First-principles data

Formula	System	Theory	Remark	Core-level In 3d binding-energy shift (relative to its element's mean in the defect-free film) [eV]
amorphous indium zinc oxide with an atomic In:Zn ratio of 2:1	In atom (neighbours O at 2.05, 2.09, 2.18, 2.29 and 2.34 Å; nearest metal In at 3.20 Å; 2.47 Å from the defect) at an O vacancy (charge +2; the missing O was bonded to 4 In and 1 Zn; nearest metals In at 2.3 Å, In at 2.3 Å, Zn at 2.4 Å, In at 2.4 Å and In at 2.5 Å)	r2SCAN ΔSCF	not checked against measurements; a learned potential made the glass; without the cell's charged background, about 0.2 eV higher per unit of positive charge	0.72